Within LDA, SiBiSe3 (R-3, No. 148) is found to have a hole conductivity effective mass (directional harmonic mean) of 0.231 m_e.

Within TASK, SrCu2SiTe4 (I222) (remark: doubtful: the gap is so narrow that the bands may be inverted) is found to have a hole conductivity effective mass (directional harmonic mean) of 0.343 m_e.

Within MGGAC, RbLiTeBr4Cl2 (C2) (remark: doubtful) is found to have a hole conductivity effective mass (directional harmonic mean) of 4.209 m_e.

B6Bi (R-3m, No. 166) was studied in PBEsol, where its hole conductivity effective mass (directional harmonic mean) equals 0.472 m_e, its Hill-averaged shear modulus G_H equals 122.3 GPa, its VRH-averaged elastic modulus E equals 289.9 GPa, its second-order elastic constant C11 equals 346.4 GPa and its second-order elastic constant C12 equals 116.5 GPa.

Cs3Tl2GaO6 (C2/m, No. 12) (+1.5% equibiaxial strain in (010), other strain components zero) was studied in r²SCAN (remark: doubtful), where its hole conductivity effective mass (directional harmonic mean) equals 2.268 m_e.

Within rSCAN, Na2InBiI6 (R3, No. 146) is found to have a hole conductivity effective mass (directional harmonic mean) of 0.455 m_e.

SrZrN2 (I-42d, No. 122) (P = 6 GPa) was studied in LAK, where its hole conductivity effective mass (directional harmonic mean) equals 1.047 m_e.

C10H14O4Pt (P-1, No. 2) (P = 3 GPa) was studied in rVV10, where its hole conductivity effective mass (directional harmonic mean) equals 1.560 m_e.

Within r²SCAN, AgAlSnSe4 (I-4, No. 82) (remark: doubtful) is found to have a hole conductivity effective mass (directional harmonic mean) of 0.390 m_e.

Within MVS, Ga5Al3Te3Se5 (P3m1, No. 156) (P = 1 GPa) is found to have a hole conductivity effective mass (directional harmonic mean) of 0.393 m_e.

Within GLLB-SC, Rb2TeBr2Cl2I2 (C2/m) (-4.5% uniaxial strain along [010], other dimensions held) is found to have a hole conductivity effective mass (directional harmonic mean) of 1.299 m_e.

BaAl2ZrO6 (P2_1/c, No. 14) (+1.2% equibiaxial strain in (001)) was studied in r²SCAN, where its hole conductivity effective mass (directional harmonic mean) equals 1.529 m_e, its strain energy per atom equals 2.044 meV per atom and its average in-plane stress (tensile positive) equals 2.170 GPa.

Within r2SCAN+D3(BJ), Sr2TeCl2 (P-3m1, No. 164) (in the unit cell of Ca2TeCl2) (remark: doubtful) is found to have a hole conductivity effective mass (directional harmonic mean) of 0.724 m_e.

Within WC, Ca3Sc2O6 (I4/mmm, No. 139) is found to have a hole conductivity effective mass (directional harmonic mean) of 1.191 m_e.

ZnSiSb2 (Pna21) was studied in PBEsol, where its hole conductivity effective mass (directional harmonic mean) equals 0.111 m_e.

C5H4N2O3S2 (P-1, No. 2) was studied in HSE06+D3(BJ) (remark: doubtful), where its hole conductivity effective mass (directional harmonic mean) equals 1.964 m_e.